Computed values

Compound, Symmetry, Functional, Remark, Highest optical phonon frequency at Γ [cm-1]
Rb2CuVS4, Fddd, r2SCAN+rVV10, without LO-TO splitting, 488
In2Se2S, C2/m, r2SCAN+rVV10, without LO-TO splitting, 321
Ca2RhZrO6, P2_1/c, r2SCAN meta-GGA, without LO-TO splitting, 763
Sr4NiO6, R-3c, r2SCAN+U, without LO-TO splitting, 520